Calculated properties

Compound	Case	Theory	Remark	Result
atomic Al adsorbed on Co(0001)	-	rev-vdW-DF2	-	net Bader charge on the adsorbate 0.88 e; work function change on adsorption (one adsorbate per 0.85 nm²) -0.46 eV; highest harmonic wavenumber of the adsorbate 271 cm-1
CCHCH(O)CHCCC adsorbed on the Ru (10-11) facet	-	rev-vdW-DF2	-	net Bader charge on the adsorbate -2.00 e; work function change on adsorption (one adsorbate per 0.93 nm²) -0.54 eV; highest harmonic wavenumber of the adsorbate 3005 cm-1
Mo(NH3)(PF3) adsorbed on the Mo/N-terminated (001) surface of β-Mo2N	-	rev-vdW-DF2	some starts fell apart, so it may be short-lived	net Bader charge on the adsorbate 0.05 e; work function change on adsorption (one adsorbate per 1.08 nm²) -0.32 eV; highest harmonic wavenumber of the adsorbate 3441 cm-1
SiMe3(NHSiMe3) adsorbed on Si(100)-(2×1), with one NH2 and one H on each dimer, and every NH2 on the same side of the row	molecular adsorption, coverage 0.85 nm⁻²	r2SCAN+rVV10	-	net Bader charge on the adsorbate -0.01 e; vacuum level shift on adsorption 0.05 eV
CH3NHCH2 adsorbed on Rh(111)	-	rev-vdW-DF2	-	net Bader charge on the adsorbate 0.05 e; work function change on adsorption (one adsorbate per 1.01 nm²) -1.02 eV; highest harmonic wavenumber of the adsorbate 3323 cm-1
IrCl adsorbed on Ir(111) with an O precoverage of 9.7 nm⁻²	1.03 nm² of surface per periodic cell	rev-vdW-DF2	the layer rearranges into a higher form than its reference, and a lower one may exist; the search may have missed a lower arrangement of the layer	net Bader charge on the adsorbate 0.79 e; work function change on adsorption -0.18 eV; highest harmonic wavenumber of the adsorbate 384 cm-1
Mo(NtBu)2(NMe2)2 adsorbed on hydroxylated anatase TiO2(001), with 4.7 terminal OH per nm²	molecular adsorption, coverage 0.39 nm⁻²	r2SCAN+rVV10	the real surface's reconstruction is left out	net Bader charge on the adsorbate 0.30 e; vacuum level shift on adsorption -0.79 eV
AlH2(N(CH3)3) adsorbed on the Ni(111) surface	-	rev-vdW-DF2	-	net Bader charge on the adsorbate 1.07 e; work function change on adsorption (one adsorbate per 0.85 nm²) -2.68 eV; highest harmonic wavenumber of the adsorbate 3040 cm-1